First-principles data

Formula  Space group  Theory  Reflectivity (450 nm) [%]  Reflectivity (550 nm) [%]  Reflectivity (633 nm) [%]  Reflectivity (650 nm) [%]
Pd1 Y2 Zn3  Pmm2  r2SCAN meta-GGA  49  72  74  73
Cu2MnSbO4  P-3m1  r2SCAN+U  22  23  21  22
Ge2 P1 V6  P6̄2m  r2SCAN meta-GGA  52  57  59  59
Zr4InC2Te  P-6m2  r2SCAN meta-GGA  38  48  48  48